Computed values

amorphous indium gallium zinc oxide with an atomic ratio of In:Ga:Zn = 2:3:1, O atom (neighbours Ga at 1.87 Å (which has 4 O), Zn at 1.89 Å (4 O), In at 2.15 Å (6 O), In at 2.20 Å (6 O); 3.97 Å from the defect) at an O vacancy (charge 0; the missing O was bonded to 1 In and 2 Ga; nearest metals In at 1.3 Å, Ga at 1.8 Å, Ga at 2.4 Å, In at 3.3 Å and Zn at 3.5 Å)
functional: LAK with a full core hole on r²SCAN geometries
remark: such values missed their lab check; a learned potential made the glass
shift of the onset of the O K-edge absorption (relative to the same atom without the defect): 0.52 eV
shift of the centroid of the O K-edge absorption (relative to the same atom without the defect): 0.01 eV

amorphous indium gallium zinc oxide with an atomic ratio of In:Ga:Zn = 10:1:1, O atom (neighbours In at 2.07 Å (which has 5 O), In at 2.08 Å (5 O), In at 2.17 Å (6 O); 2.62 Å from the defect) at an O vacancy (charge 0; the missing O was bonded to 3 In and 1 Zn; nearest metals In at 2.1 Å, In at 2.1 Å, Zn at 2.6 Å, In at 2.9 Å and Zn at 3.7 Å)
functional: r²SCAN with half a core hole
remark: such values missed their lab check; a learned potential made the glass
shift of the onset of the O K-edge absorption (relative to the same atom without the defect): -0.61 eV
shift of the centroid of the O K-edge absorption (relative to the same atom without the defect): -0.11 eV

am-Ga₂O₃, O atom (of a hydroxyl; neighbours Ga at 1.83 Å (which has 4 O), Ga at 1.94 Å (4 O); H at 1.006 Å; 1.01 Å from the defect) at interstitial H (charge +1; as a hydroxyl; nearest metals Ga at 2.3 Å, Ga at 2.4 Å, Ga at 2.4 Å, Ga at 2.5 Å and Ga at 2.9 Å)
functional: LAK with a full core hole on r²SCAN geometries
remark: such values missed their lab check; a learned potential made the glass
shift of the onset of the O K-edge absorption (relative to the same atom without the defect): 2.37 eV
shift of the centroid of the O K-edge absorption (relative to the same atom without the defect): 1.32 eV

amorphous In-Ga oxide (In:Ga = 1:1), O atom (of a hydroxyl; neighbours Ga at 2.15 Å (which has 5 O), In at 2.16 Å (5 O), In at 2.35 Å (6 O); H at 0.979 Å; 0.98 Å from the defect) at interstitial H (charge +1; as a hydroxyl; nearest metals Ga at 2.5 Å, In at 2.6 Å, In at 2.9 Å, Ga at 3.1 Å and Ga at 3.2 Å)
functional: r²SCAN with a full core hole
remark: such values missed their lab check; a learned potential made the glass
shift of the onset of the O K-edge absorption (relative to the same atom without the defect): 2.16 eV
shift of the centroid of the O K-edge absorption (relative to the same atom without the defect): 0.64 eV

amorphous indium gallium zinc oxide with an atomic ratio of In:Ga:Zn = 4:1:1, O atom (neighbours Ga at 1.83 Å (which has 4 O), In at 2.06 Å (5 O), In at 2.11 Å (5 O); 2.66 Å from the defect) at an O vacancy (charge +2; the missing O was bonded to 2 In and 1 Ga; nearest metals In at 2.3 Å, Ga at 2.6 Å, In at 2.8 Å, Zn at 3.0 Å and In at 3.8 Å)
functional: r²SCAN with half a core hole
remark: such values missed their lab check; a learned potential made the glass
shift of the onset of the O K-edge absorption (relative to the same atom without the defect): -0.06 eV
shift of the centroid of the O K-edge absorption (relative to the same atom without the defect): -0.24 eV

Ga-Zn-O in the amorphous phase (Ga:Zn at. ratio 1:5), O atom (neighbours Ga at 1.91 Å (which has 3 O), Zn at 2.00 Å (4 O), Zn at 2.00 Å (4 O), Zn at 2.17 Å (4 O); 2.48 Å from the defect) at an O vacancy (charge 0; the missing O was bonded to 1 Ga and 3 Zn; nearest metals Ga at 1.4 Å, Zn at 1.7 Å, Zn at 2.0 Å, Zn at 2.3 Å and Zn at 3.4 Å)
functional: r²SCAN with a full core hole
remark: such values missed their lab check; a learned potential made the glass
shift of the onset of the O K-edge absorption (relative to the same atom without the defect): -0.29 eV
shift of the centroid of the O K-edge absorption (relative to the same atom without the defect): -0.27 eV

amorphous In-Ga-Zn oxide (In:Ga:Zn = 2:1:2), O atom (neighbours Ga at 1.89 Å (which has 4 O), Zn at 1.97 Å (4 O), Zn at 2.01 Å (4 O), In at 2.25 Å (6 O); 3.89 Å from the defect) at an O vacancy (charge +2; the missing O was bonded to 1 In, 1 Ga and 1 Zn; nearest metals Zn at 2.7 Å, Zn at 2.7 Å, Ga at 2.8 Å, In at 3.1 Å and Ga at 3.6 Å)
functional: LAK with a full core hole on r²SCAN geometries
remark: such values missed their lab check; a learned potential made the glass; includes a lasting rearrangement of the glass
shift of the onset of the O K-edge absorption (relative to the same atom without the defect): 0.97 eV
shift of the centroid of the O K-edge absorption (relative to the same atom without the defect): 0.17 eV

amorphous indium gallium zinc oxide with an atomic ratio of In:Ga:Zn = 2:1:1, O atom (of a hydroxyl; neighbours Zn at 2.00 Å (which has 5 O), In at 2.18 Å (6 O), In at 2.25 Å (6 O); H at 1.007 Å; 1.01 Å from the defect) at interstitial H (charge +1; as a hydroxyl; nearest metals Ga at 2.4 Å, In at 2.5 Å, Zn at 2.6 Å, In at 2.6 Å and Zn at 3.0 Å)
functional: r²SCAN with half a core hole
remark: such values missed their lab check; a learned potential made the glass
shift of the onset of the O K-edge absorption (relative to the same atom without the defect): 1.81 eV
shift of the centroid of the O K-edge absorption (relative to the same atom without the defect): 1.62 eV

amorphous In-Ga-Zn oxide (In:Ga:Zn = 3:1:1), O atom (of a hydroxyl; neighbours Zn at 1.96 Å (which has 4 O), Zn at 2.06 Å (4 O), In at 2.22 Å (6 O); H at 0.984 Å; 0.98 Å from the defect) at interstitial H (charge +1; as a hydroxyl; nearest metals Zn at 2.4 Å, Zn at 2.4 Å, In at 2.7 Å, In at 2.9 Å and Ga at 3.0 Å)
functional: r²SCAN with half a core hole
remark: such values missed their lab check; a learned potential made the glass
shift of the onset of the O K-edge absorption (relative to the same atom without the defect): 2.20 eV
shift of the centroid of the O K-edge absorption (relative to the same atom without the defect): 1.56 eV

amorphous indium gallium zinc oxide with an atomic ratio of In:Ga:Zn = 3:1:2, O atom (of a hydroxyl; neighbours Zn at 1.88 Å (which has 4 O), Zn at 1.97 Å (5 O); H at 0.972 Å; 0.97 Å from the defect) at interstitial H (charge +1; as a hydroxyl; nearest metals Zn at 2.3 Å, Zn at 2.5 Å, Zn at 2.8 Å, Ga at 3.1 Å and Zn at 3.1 Å)
functional: LAK with a full core hole on r²SCAN geometries
remark: such values missed their lab check; a learned potential made the glass
shift of the onset of the O K-edge absorption (relative to the same atom without the defect): 2.51 eV
shift of the centroid of the O K-edge absorption (relative to the same atom without the defect): 1.09 eV

amorphous InGaZnO4 of low density (5.53 g/cm³), O atom (of a hydroxyl; neighbours In at 2.18 Å (which has 6 O), In at 2.25 Å (6 O); H at 0.967 Å; 0.97 Å from the defect) at interstitial H (charge +1; as a hydroxyl; nearest metals In at 2.7 Å, In at 2.8 Å, In at 3.0 Å, Ga at 3.2 Å and Ga at 3.3 Å)
functional: r²SCAN with a full core hole
remark: such values missed their lab check; a learned potential made the glass; includes a lasting rearrangement of the glass
shift of the onset of the O K-edge absorption (relative to the same atom without the defect): 1.53 eV
shift of the centroid of the O K-edge absorption (relative to the same atom without the defect): 0.66 eV

amorphous indium gallium zinc oxide with an atomic ratio of In:Ga:Zn = 5:1:3, O atom (neighbours Ga at 1.82 Å (which has 4 O), Zn at 1.99 Å (4 O), In at 2.10 Å (5 O); 2.57 Å from the defect) at an O vacancy (charge +2; the missing O was bonded to 2 In and 1 Ga; nearest metals In at 1.4 Å, In at 2.5 Å, Zn at 2.9 Å, Ga at 3.0 Å and Zn at 3.3 Å)
functional: LAK with a full core hole on r²SCAN geometries
remark: such values missed their lab check; a learned potential made the glass; includes a lasting rearrangement of the glass
shift of the onset of the O K-edge absorption (relative to the same atom without the defect): -0.31 eV
shift of the centroid of the O K-edge absorption (relative to the same atom without the defect): 0.12 eV

amorphous indium gallium zinc oxide with an atomic ratio of In:Ga:Zn = 1:4:1, O atom (neighbours Ga at 1.81 Å (which has 4 O), Zn at 1.92 Å (4 O), Zn at 1.97 Å (4 O); 2.63 Å from the defect) at an O vacancy (charge +2; the missing O was bonded to 2 Ga and 2 Zn; nearest metals Ga at 2.0 Å, Zn at 2.4 Å, Ga at 2.8 Å, Zn at 2.9 Å and Zn at 3.3 Å)
functional: LAK with a full core hole on r²SCAN geometries
remark: such values missed their lab check; a learned potential made the glass
shift of the onset of the O K-edge absorption (relative to the same atom without the defect): -0.05 eV
shift of the centroid of the O K-edge absorption (relative to the same atom without the defect): -0.06 eV

Ga-Zn-O in the amorphous phase (Ga:Zn at. ratio 5:1), O atom (neighbours Ga at 1.77 Å (which has 4 O), Ga at 1.78 Å (4 O); 2.84 Å from the defect) at an O vacancy (charge +2; the missing O was bonded to 3 Ga; nearest metals Ga at 2.2 Å, Ga at 2.4 Å, Ga at 2.5 Å, Ga at 2.5 Å and Ga at 2.8 Å)
functional: r²SCAN with half a core hole
remark: such values missed their lab check; a learned potential made the glass; includes a lasting rearrangement of the glass
shift of the onset of the O K-edge absorption (relative to the same atom without the defect): -1.02 eV
shift of the centroid of the O K-edge absorption (relative to the same atom without the defect): -0.03 eV

In-Ga-O in the amorphous phase (In:Ga at. ratio 1:5), O atom (of a hydroxyl; neighbours Ga at 2.10 Å (which has 6 O), In at 2.13 Å (6 O), In at 2.33 Å (5 O); H at 0.980 Å; 0.98 Å from the defect) at interstitial H (charge +1; as a hydroxyl; nearest metals Ga at 2.3 Å, In at 2.4 Å, Ga at 2.5 Å, In at 2.7 Å and Ga at 2.8 Å)
functional: r²SCAN with half a core hole
remark: such values missed their lab check; a learned potential made the glass
shift of the onset of the O K-edge absorption (relative to the same atom without the defect): 2.26 eV
shift of the centroid of the O K-edge absorption (relative to the same atom without the defect): 1.29 eV

amorphous indium gallium zinc oxide with an atomic ratio of In:Ga:Zn = 1:3:2, O atom (neighbours Ga at 1.85 Å (which has 4 O), Zn at 1.99 Å (4 O), In at 2.10 Å (5 O); 2.66 Å from the defect) at an O vacancy (charge 0; the missing O was bonded to 1 In, 1 Ga and 2 Zn; nearest metals Ga at 1.5 Å, Zn at 1.5 Å, Zn at 2.3 Å, In at 2.7 Å and Ga at 3.4 Å)
functional: LAK with a full core hole on r²SCAN geometries
remark: such values missed their lab check; a learned potential made the glass
shift of the onset of the O K-edge absorption (relative to the same atom without the defect): 0.18 eV
shift of the centroid of the O K-edge absorption (relative to the same atom without the defect): -0.09 eV

In-Zn-O in the amorphous phase (In:Zn at. ratio 1:3), O atom (of a hydroxyl; neighbours Zn at 2.09 Å (which has 4 O), In at 2.19 Å (6 O), In at 2.34 Å (6 O); H at 0.986 Å; 0.99 Å from the defect) at interstitial H (charge +1; as a hydroxyl; nearest metals Zn at 2.4 Å, Zn at 2.4 Å, Zn at 2.6 Å, In at 2.6 Å and In at 2.9 Å)
functional: r²SCAN with a full core hole
remark: such values missed their lab check; a learned potential made the glass
shift of the onset of the O K-edge absorption (relative to the same atom without the defect): 1.78 eV
shift of the centroid of the O K-edge absorption (relative to the same atom without the defect): 1.18 eV

amorphous indium gallium zinc oxide with an atomic ratio of In:Ga:Zn = 3:2:1, O atom (neighbours Ga at 1.83 Å (which has 4 O), Zn at 2.00 Å (5 O), In at 2.38 Å (6 O), In at 2.38 Å (5 O); 2.33 Å from the defect) at an O vacancy (charge +2; the missing O was bonded to 1 In, 1 Ga and 2 Zn; nearest metals Ga at 2.3 Å, Zn at 2.3 Å, Zn at 2.5 Å, In at 2.6 Å and Zn at 3.1 Å)
functional: LAK with a full core hole on r²SCAN geometries
remark: such values missed their lab check; a learned potential made the glass
shift of the onset of the O K-edge absorption (relative to the same atom without the defect): 0.02 eV
shift of the centroid of the O K-edge absorption (relative to the same atom without the defect): -0.38 eV

In-Zn-O in the amorphous phase (In:Zn at. ratio 1:5), O atom (neighbours Zn at 1.96 Å (which has 4 O), Zn at 1.98 Å (4 O), Zn at 2.13 Å (4 O), In at 2.17 Å (5 O); 2.84 Å from the defect) at an O vacancy (charge 0; the missing O was bonded to 4 Zn; nearest metals Zn at 1.7 Å, Zn at 1.9 Å, Zn at 2.1 Å, Zn at 2.8 Å and Zn at 2.9 Å)
functional: r²SCAN with half a core hole
remark: such values missed their lab check; a learned potential made the glass; it may ionize in a larger cell
shift of the onset of the O K-edge absorption (relative to the same atom without the defect): 0.33 eV
shift of the centroid of the O K-edge absorption (relative to the same atom without the defect): -0.07 eV

amorphous In-Ga oxide (In:Ga = 1:2), O atom (neighbours Ga at 1.81 Å (which has 4 O), In at 2.10 Å (6 O), In at 2.11 Å (6 O); 3.83 Å from the defect) at an O vacancy (charge +2; the missing O was bonded to 1 In and 2 Ga; nearest metals Ga at 1.8 Å, Ga at 2.2 Å, In at 2.7 Å, Ga at 3.5 Å and Ga at 3.5 Å)
functional: LAK with a full core hole on r²SCAN geometries
remark: such values missed their lab check; a learned potential made the glass; includes a lasting rearrangement of the glass
shift of the onset of the O K-edge absorption (relative to the same atom without the defect): -0.34 eV
shift of the centroid of the O K-edge absorption (relative to the same atom without the defect): -0.25 eV

In-Zn-O in the amorphous phase (In:Zn at. ratio 2:1), O atom (neighbours In at 2.10 Å (which has 3 O), In at 2.10 Å (5 O), In at 2.24 Å (6 O); 2.3 Å from the defect) at an O vacancy (charge 0; the missing O was bonded to 4 In; nearest metals In at 1.4 Å, In at 2.0 Å, In at 2.4 Å, In at 2.8 Å and Zn at 3.7 Å)
functional: r²SCAN with a full core hole
remark: such values missed their lab check; a learned potential made the glass
shift of the onset of the O K-edge absorption (relative to the same atom without the defect): -0.27 eV
shift of the centroid of the O K-edge absorption (relative to the same atom without the defect): 0.11 eV

Ga-Zn-O in the amorphous phase (Ga:Zn at. ratio 1:1), O atom (neighbours Ga at 1.85 Å (which has 4 O), Ga at 1.87 Å (4 O), Zn at 2.00 Å (3 O), Zn at 2.43 Å (4 O); 3.48 Å from the defect) at an O vacancy (charge 0; the missing O was bonded to 2 Ga and 1 Zn; nearest metals Ga at 1.4 Å, Zn at 1.8 Å, Ga at 2.1 Å, Ga at 3.3 Å and Zn at 3.3 Å)
functional: LAK with a full core hole on r²SCAN geometries
remark: such values missed their lab check; a learned potential made the glass
shift of the onset of the O K-edge absorption (relative to the same atom without the defect): -0.45 eV
shift of the centroid of the O K-edge absorption (relative to the same atom without the defect): 0.19 eV

amorphous In-Ga-Zn oxide (In:Ga:Zn = 5:1:6), O atom (of a hydroxyl; neighbours In at 2.12 Å (which has 5 O), In at 2.14 Å (5 O), In at 2.63 Å (6 O); H at 0.991 Å; 0.99 Å from the defect) at interstitial H (charge +1; as a hydroxyl; nearest metals Ga at 2.6 Å, In at 2.7 Å, In at 2.8 Å, In at 2.9 Å and Zn at 3.3 Å)
functional: r²SCAN with a full core hole
remark: such values missed their lab check; a learned potential made the glass
shift of the onset of the O K-edge absorption (relative to the same atom without the defect): 2.20 eV
shift of the centroid of the O K-edge absorption (relative to the same atom without the defect): 1.28 eV

amorphous indium gallium zinc oxide with an atomic ratio of In:Ga:Zn = 1:3:6, hydroxyl's O at interstitial H (charge +1)
functional: r²SCAN with half a core hole
remark: such values missed their lab check; a learned potential made the glass; some sites aren't minima in HSE06; some sites include a lasting rearrangement of the glass
shift of the onset of the O K-edge absorption (relative to the same atom without the defect, mean over the 3 sites where it's bonded to 1 In and 1 Zn): 2.05 eV
shift of the onset of the O K-edge absorption (relative to the same atom without the defect, mean over the 6 sites where it's bonded to 1 In and 2 Zn): 1.79 eV
shift of the onset of the O K-edge absorption (relative to the same atom without the defect, mean over the 8 sites where it's bonded to 3 Zn): 2.09 eV
shift of the centroid of the O K-edge absorption (relative to the same atom without the defect, mean over 31 sites): 1.39 eV
shift of the centroid of the O K-edge absorption (relative to the same atom without the defect, lowest of 31 sites): 0.88 eV
shift of the centroid of the O K-edge absorption (relative to the same atom without the defect, highest of 31 sites): 1.88 eV